{"compound": "zinc-blende magnesium selenide", "space_group": "F4̄3m, cubic", "system": "cell parameters taken from AgSe", "method": "GGA-PBEsol", "isotropic Poisson ratio (VRH)": 0.393, "aggregate compressional wave velocity VP [km s⁻¹]": 4.707, "vt (polycrystal) [km s⁻¹]": 1.975, "θD^el [K]": 227.7}